{"compound": "non-crystalline SiO2 with 4.1 surface OH groups per square nanometer", "system": "reaction O-H* + WF6 → O-WF5* + HF at a full inhibitor layer of (dimethylamino)trimethylsilane (bound by SiMe3(NMe2) + H* → SiC3H9* + C2H7N; 2.8 per nm²), less one molecule per cell,, lateral cell area 1.45 nm², under 10 Pa of gas", "method": "transition-state theory on HSE06-D3(BJ)//r²SCAN+rVV10", "remark": "not checked against measurements; one patch of a glass that a learned potential made; the slab has a lower form; with estimated vibrations", "log10(r_net / s⁻¹) per site at 250 °C, competing reactions neglected": -7.0, "log10(r_net / s⁻¹) per site at 400 °C, competing reactions neglected": -5.5, "log10(r_net / s⁻¹) per site at 550 °C, competing reactions neglected": -4.5}